Simulation summary

HSE06-D3(BJ)//r²SCAN+rVV10 gives the reaction [C2H3O2]* + MoF6 → F* + [C2H3O2]MoF5* at a full inhibitor layer of acetic acid (bound by AcOH + OH* → C2H3O2* + H2O; 5.4 per nm²), less one molecule per cell, on amorphous Al2O3 with 7.2 OH per nm² (1.11 nm² cell) (remark: not checked against measurements; one patch of a glass that a learned potential made; the reference layer relaxed to a lower form; the slab has a lower form) an energy change of reaction from isolated reactants to adsorbed products of 0.01 eV.